Calculated properties

Calculations on C6H15F4NS (#2) with r²SCAN+rVV10 yield a mean Bader basin volume (C) of 8.4 Å³, a mean Bader basin volume (H) of 6.3 Å³, a mean Bader basin volume (N) of 8.3 Å³, a mean Bader basin volume (S) of 9.7 Å³ and a mean Bader basin volume (F) of 14.1 Å³.
With r2SCAN, we obtain for Ca2AuSn3 (#69) a mean Bader basin volume (Ca) of 16.0 Å³, a mean Bader basin volume (Au) of 33.0 Å³ and a mean Bader basin volume (Sn) of 34.3 Å³.
Calculations on C4H18Ca2Cl4O8 (#14) with r²SCAN+rVV10 yield a mean Bader basin volume (Ca) of 12.4 Å³, a mean Bader basin volume (H) of 3.5 Å³, a mean Bader basin volume (C) of 6.8 Å³, a mean Bader basin volume (O) of 16.6 Å³ and a mean Bader basin volume (Cl) of 32.4 Å³.
With r2SCAN, we obtain for La3Co3Sn (#176) a mean Bader basin volume (La) of 27.1 Å³, a mean Bader basin volume (Co) of 16.2 Å³ and a mean Bader basin volume (Sn) of 44.2 Å³.
With r2SCAN, we obtain for Cu2Cd3P10 (R3m) a mean Bader basin volume (Cu) of 15.4 Å³, a mean Bader basin volume (Cd) of 19.8 Å³ and a mean Bader basin volume (P) of 20.0 Å³.
With r2SCAN, we obtain for SrTm2S4 (#62) a mean Bader basin volume (Sr) of 18.7 Å³, a mean Bader basin volume (Tm) of 14.4 Å³ and a mean Bader basin volume (S) of 29.7 Å³.
With r²SCAN+U, we obtain for Ag3Ni3TeO8 (#12) a mean Bader basin volume (Ag) of 21.0 Å³, a mean Bader basin volume (Ni) of 8.6 Å³, a mean Bader basin volume (Te) of 8.6 Å³ and a mean Bader basin volume (O) of 12.2 Å³.
With r2SCAN, we obtain for CoBe2 (#63) a mean Bader basin volume (Co) of 20.4 Å³ and a mean Bader basin volume (Be) of 2.2 Å³.
Calculations on Ba2Ru3O9 (#197) with r2SCAN yield a mean Bader basin volume (Ba) of 25.0 Å³, a mean Bader basin volume (Ru) of 9.9 Å³ and a mean Bader basin volume (O) of 13.3 Å³.
Calculations on CaAgScF6 (P42nm) with r2SCAN yield a mean Bader basin volume (Ag) of 20.3 Å³, a mean Bader basin volume (Ca) of 12.1 Å³, a mean Bader basin volume (Sc) of 8.2 Å³ and a mean Bader basin volume (F) of 16.3 Å³.
With r2SCAN, we obtain for Ca3MoN3 (#176) a mean Bader basin volume (Ca) of 14.1 Å³, a mean Bader basin volume (Mo) of 21.2 Å³ and a mean Bader basin volume (N) of 19.2 Å³.
Calculations on BaMg10Ag2 (#69) with r2SCAN yield a mean Bader basin volume (Ba) of 30.4 Å³, a mean Bader basin volume (Mg) of 17.3 Å³ and a mean Bader basin volume (Ag) of 42.5 Å³.
With r2SCAN, we obtain for Heusler Rh2MnGe (#225) a mean Bader basin volume (Rh) of 16.1 Å³, a mean Bader basin volume (Mn) of 9.8 Å³ and a mean Bader basin volume (Ge) of 12.9 Å³.
Calculations on LuAu2In (#225) with r2SCAN yield a mean Bader basin volume (Lu) of 14.0 Å³, a mean Bader basin volume (Au) of 24.2 Å³ and a mean Bader basin volume (In) of 18.4 Å³.
Calculations on Ca3Pt8As (#160) with r2SCAN yield a mean Bader basin volume (Ca) of 12.8 Å³, a mean Bader basin volume (Pt) of 21.0 Å³ and a mean Bader basin volume (As) of 19.9 Å³.
With r²SCAN+rVV10, we obtain for BaCa2SnI8 (#10) a mean Bader basin volume (Ba) of 29.1 Å³, a mean Bader basin volume (Ca) of 14.9 Å³, a mean Bader basin volume (Sn) of 25.4 Å³ and a mean Bader basin volume (I) of 54.1 Å³.